Simulation summary

- the aqueous cleavage of the Si-N bond of Si(NH2)(OH)2-NH2 (a cluster model of silicon nitride) by H2PO4⁻, 3 further explicit waters, etchant at 1 mol/L, an alternative to the lowest path found, associative path: ωB97M-V/C-PCM//B3LYP-D4 (remark: this method missed its lab check; ωB97M-V's Si-N barriers are far below those from measured etch rates) overall free-energy barrier ΔG‡ (25 °C, largest climb from the reactants or any earlier minimum) 41.6 kJ/mol
- bare, unpassivated (100) TiN, C atom (in C2H6ClSi; bonded to 3 H and Si; one of 2 alike) of reacted SiMe2Cl2 (split into C2H6ClSi (on Ti) and Cl (on Ti)), coverage 0.86 per nm²: PBEsol ΔSCF on r²SCAN+rVV10 geometries (remark: not checked against measurements; other products may be lower; the hole is probably overscreened in this small cell) core-level C 1s binding-energy shift (relative to C bonded to 3 H and Si in gaseous SiMe2Cl2, after adding the adsorbate-free surface's work function) -3.39 eV